Computed values

BaCaZr2O6 in P4/mmm by GGA-PBE → theoretical energy gap 3.23 eV
ordered Ge0.25Si0.75O2 in No. 65, (001)-plane biaxial strain: +1%, cell clamped out of plane by HSE06@PBE → theoretical energy gap 5.68 eV
La2TaAsO8 in No. 8, -3% equibiaxial strain in (001) by HSE06@PBE → theoretical energy gap 4.32 eV
TaMoS4 in No. 187, (0001)-plane biaxial strain: +3%, cell clamped out of plane by GGA-PBE → theoretical energy gap 0.00 eV
SnZnSeTe in No. 6, -2% equibiaxial strain in (001) by RPBE → theoretical energy gap 0.00 eV
BaMg2Bi2 in P-3m1 by HSE06@PBE → theoretical energy gap 1.19 eV
ordered Hf0.5Ti0.5O2 in No. 115, at 20 gigapascals by GLLB-SC → theoretical energy gap 4.44 eV; vs measured: Hf0.5Ti0.5O2 (orthorhombic, Pbcn): optical gap 3.42 eV (nanostructure, nanocrystalline sputtered film, allowed indirect transition, optical transmission)
1T-VTe2, +3% uniaxial strain parallel to [0001] by PBE+D3(BJ) → theoretical energy gap 0.00 eV
In2Mn2N3Cl3 in No. 187 by HSE → theoretical energy gap 0.00 eV
Li2TaNbO6 in R-3, +2% biaxial strain in the (0001) plane by HSE06@PBE → theoretical energy gap 4.74 eV
GaSe, 2D sheet by GGA-PBE → theoretical energy gap 1.82 eV
Zr3SiO8 in Pmmm, on the lattice of Zr3TiO8 by DFT-LDA → theoretical energy gap 1.33 eV